According to HSE06 on r²SCAN+rVV10 geometries, beryllium and titanium co-doped GaN, hexagonal BN-like polymorph with planarity enforced, 8.33% and 8.33% of cation sites respectively (stress-free, one quasi-random Ga40Be4Ti4N48 cell) (remark: not checked against measurements) has a highest filled level relative to the wurtzite phase's (aligned at the anions) of 0.49 eV and a lowest empty level relative to the wurtzite phase's (aligned at the anions) of 0.35 eV.

According to HSE06 on r²SCAN+rVV10 geometries, rock salt ZnS with Mg on 25% of the cation sites (stress-free, one quasi-random Zn36Mg12S48 cell) (remark: not checked against measurements) has a highest filled level relative to the wurtzite phase's (aligned at the anions) of 0.26 eV and a lowest empty level relative to the wurtzite phase's (aligned at the anions) of -1.94 eV.